According to r2SCAN, Sc4YN5 (Immm) has a formation energy of -2.14 eV/atom.

According to mBEEF, orthorhombic B5N3PAs (Imm2, orthorhombic) (+4.5% biaxial strain in the (100) plane) has a calculated band gap of 0.37 eV.

In experiments on unstrained Nb (Im-3m), the band gap is 0 eV (a metal, no gap). According to LDA, Nb (Im-3m) (-1% biaxial strain in the (001) plane) has a calculated band gap of 0.00 eV.

According to MACE-MPA-0 (machine-learned potential), orthorhombic TaV5 (Cmmm, orthorhombic) has a formation energy of 0.04 eV/atom.

According to Stillinger-Weber (force field), rhombohedral Cd4Hg3S6Se (R3m, rhombohedral) has an elastic constant C44 of 28.53 GPa, a Poisson's ratio (Hill average) of 0.279, a longitudinal speed of sound in a polycrystal of 4.105 km/s, a transverse speed of sound in a polycrystal of 2.271 km/s and an elastic Debye temperature of 256.4 K.

At the PBEsol+DMFT level, orthorhombic Y2PdGe (Amm2, orthorhombic) shows a calculated band gap of 0.00 eV.

According to N12, Y6In2GaP3 (C2/m) has a formation energy of -0.97 eV/atom.

When unstrained CdS (P63mc) is measured, the thermal conductivity is 0.2 W/(cm K) (300 K). When unstrained CdS (greenockite, P63mc) is measured, the thermal conductivity is 14 W/(m K) (in the basal plane) and the thermal conductivity is 16 W/(m K) (along c). At the r2SCAN level, hawleyite (cadmium sulfide) (+1% uniaxial strain along [001]) shows a lowest optical phonon at the zone centre (negative if imaginary) of 226.4 cm⁻¹, a mean lattice thermal conductivity at 300 K of 15.40 W/(m K), a lattice thermal conductivity across the c axis at 300 K of 15.33 W/(m K), a lattice thermal conductivity along the c axis at 300 K of 15.53 W/(m K) and a mean lattice thermal conductivity at 300 K with a single isotope of each element of 16.23 W/(m K).

At the r2SCAN+rVV10 level, AlB2-type scandium diboride shows a density of states within about 0.4 eV of the Fermi level of 0.272 states/eV per atom.

Experimentally, Nb2O5 (phase not stated) has a band gap of 3.4 eV (approximate). At the sX-LDA level, B-niobium pentoxide shows a calculated band gap of 3.92 eV.

According to DD-r2SCANH, SnPbHgO2Cl2 (Cm) has a calculated band gap of 3.57 eV.

According to PBEsol, monoclinic NbAl (P2_1/m, monoclinic) has a volume of 16.4 Å³/atom.